Simulation summary

* GaInK2S4 [I-4, tetragonal]: r2SCAN volume 27 Å³ per atom